Simulation summary

PBEsol run on α-cristobalite SiO2(101) surface with 4.9 single silanol groups per nm², band of the bend of CH bonded to two C and Hf (mixed with the C-C stretch of CH bonded to two C and Hf; the highest in wavenumber of 6 such; 4 modes per cell) at the reacting site after the step O-H* + HfCp2Me2 → O-Hf(C5H5)2Me* + CH4, 1.6 nm² cell (remark: such values missed their lab check in r2SCAN+rVV10; the product may have lower forms) finished: intensity-weighted mean harmonic frequency = 1427 cm-1
PBEsol at r2SCAN's lattice run on 4H-SiC (No. 186), complex formed by a substitutional N impurity at the C site and a substitutional O impurity at the C site (N_C–O_C), 4H polytype, charge -1, C1 symmetry, local vibrational mode: the 2nd highest of 2, in a phonon gap (remark: its lab check passed, but had no case like this) finished: vibrational frequency in the harmonic approximation = 644 cm-1
PBEsol run on otherwise clean Si(111)-2×2 with adatoms, band of the bend of SiH bonded to four Si (mixed with the bend of GeH bonded to three Si; 2 modes per cell) at the reacting site before the step H* + H* → H2(g) (at an adatom and the nearest rest atom (Si-H and Ge-H)), 1.5 nm² cell finished: intensity-weighted mean harmonic frequency = 540 cm-1
rev-vdW-DF2 run on (0001)-oriented β-Si3N4 with 6.0 NH2 and 6.0 NH surface species per nm², band of the antisymmetric N-H stretch of weakly hydrogen-bonded NH2 bonded to Si (4 modes per cell) at the reacting site before the step Ru(chd)(CO)3 → Ru(chd)(CO)2* + CO (chd = 1,3-cyclohexadiene), 1.5 nm² cell (remark: such values missed their lab check in r2SCAN+rVV10) finished: intensity-weighted mean harmonic frequency = 3491 cm-1
rev-vdW-DF2 run on hydroxylated α-Al2O3(0001) surface with 15.3 bridging OH groups per nm², band of the O-H stretch of hydrogen-bonded OH bonded to two Al and Zn (the higher in wavenumber of 2 such; one mode per cell) at the reacting site after the step O-SiMe3* + ZnEt2 → O-ZnEt* + SiMe3Et (earlier: SiMe3(NMe2) binds at O-H and loses NMe2 as HNMe2), 1.4 nm² cell (remark: such values missed their lab check in r2SCAN+rVV10; the product may have lower forms) finished: vibrational frequency in the harmonic approximation = 3430 cm-1
r2SCAN+rVV10 run on amorphous InGaZnO4 with 6.9 OH per nm², band of the scissor of CH2 bonded to C and O (3 modes per cell) at the reacting site after the step O-H* + Si(OEt)4 → O-Si(OEt)3* + EtOH, 1.2 nm² cell (remark: such values missed their lab check in r2SCAN+rVV10; one small patch, and a learned potential made the glass; the product may have lower forms) finished: intensity-weighted mean harmonic frequency = 1505 cm-1, ν̃_harm with H replaced by ²H = 1118 cm-1
PBEsol run on pristine Ru(0001) slab, band of the torsion of CH3 bonded to N (the lower in wavenumber of 2 such; 2 modes per cell) at the reacting site after the step Ta(NMe2)5 → Ta(NMe2)4* + NMe2*, 1.0 nm² cell (remark: such values missed their lab check in r2SCAN+rVV10; another conformer than in r2SCAN+rVV10; the product may have lower forms) finished: intensity-weighted mean harmonic frequency = 290 cm-1
RPBE at r2SCAN's lattice run on HfO2 (Pca21), C on O's site next to interstitial H, charge +3, at a 3-fold site of O, C1 symmetry, local vibrational mode: the highest of 5, mainly a stretch of C-H finished: vibrational frequency in the harmonic approximation = 2957 cm-1